Computed values

MACE-MPA-0 (machine-learned potential) run on Pb2Sn2SeS2Te [Pmmm] (remark: doubtful: the cell and its end members may not have kept one structure) finished: ΔH_mix relative to Pb2Sn2Se3Te (Pmmm) and Pb2Sn2S3Te (Pmmm) = 10.05 meV atom⁻¹